La3Ir2Si3 (Cmcm) | DFT-r2SCAN | product of resistivity and electron mean free path along the least favourable axis: 61.8 ×10⁻¹⁶ Ω m²